formula & space group & theory & remark & net magnetic moment [μB per atom] \\
\hline
K1 Sb5 Zr3 & P6/mmm & DFT (r2SCAN) & - & 0.00 \\
SrMn2AsF3 & I-4m2 & DFT (r2SCAN) & the magnetic order is undecided & 0.71 \\
Cu1 K4 O4 & I4/m & DFT (r2SCAN) & - & 0.11 \\
Cs2Cu2SnSe4 & C222 & hybrid DFT (HSE06) & - & 0.00 \\
In5 Ni9 & P-6m2 & DFT (r2SCAN) & - & 0.00 \\
Al1 F6 K1 Li1 Rb1 & F-43m & DFT-PBE & - & 0.00 \\
Sc3Ti2Si3 & P63/mcm & DFT-PBE & - & 0.00 \\
B1 PrAs & - & DFT-PBE & 4f moments left out & 0.00 \\
Ca3 Mn1 N3 & P63/m & DFT (r2SCAN) & - & 0.00 \\
Ir1 Sn4 & P3121 & DFT (r2SCAN) & - & 0.00 \\
Fe1 Mn1 Se2 & P-4m2 & DFT (r2SCAN) & - & 0.00 \\
Ca1 F6 Rh1 & R-3 & DFT (r2SCAN) & the magnetic order is undecided & 0.12 \\
Cu1 Ge2 Mg1 Mn4 O12 & P1 & DFT (r2SCAN) & - & 0.25 \\
Li2 Se1 & P4/nmm & HSEsol & - & 0.00 \\
YCoC2H & Amm2 & DFT (r2SCAN) & - & 0.00 \\
Ba3 Nb2 O12 Tc2 & Amm2 & DFT (r2SCAN) & - & 0.00 \\
Cl7 V2 W1 & C2/m & r2SCAN+U+rVV10 & - & 0.00 \\
GdYF6 & P-3 & DFT (r2SCAN) & the magnetic order is undecided & 0.88 \\
O5 U2 & C2/m & r2SCAN+U & - & 0.00 \\
As4 Cs2 Mn7 Te2 & Cmm2 & r2SCAN+rVV10 & the magnetic order is undecided & 0.33 \\
Ac2S3 & P-3m1 & r2SCAN+rVV10 & - & 0.00 \\
F6 Li1 Sb1 Sr1 & Pmn21 & r2SCAN+rVV10 & - & 0.00 \\
Li2 Na1 Nb1 O4 & I-42m & hybrid DFT (HSE06) & - & 0.00 \\
double perovskite NaLaMgWO6 & C2/m & DFT (r2SCAN) & - & 0.00 \\
K2LiCrF6 & Fm-3m & r2SCAN+rVV10 & - & 0.00 \\
Fe3 O6 Sc1 & Pna21 & DFT (r2SCAN) & - & 0.00 \\
Ag1 K2 & P6/mmm & DFT-PBE & - & 0.00 \\
F1 Hf1 O1 & I41md & DFT (r2SCAN) & - & 0.00 \\
Al3 Li1 Sc2 & P63/mmc & DFT-PBE & - & 0.00 \\
Na1 Ni2 O6 Te1 & C2 & r2SCAN+rVV10 & - & 0.00 \\
F1 Mn1 & I4/mmm & r2SCAN+U & - & 0.00 \\
Cl1 Cu2 H3 O3 & C2/m & DFT (r2SCAN) & - & 0.00 \\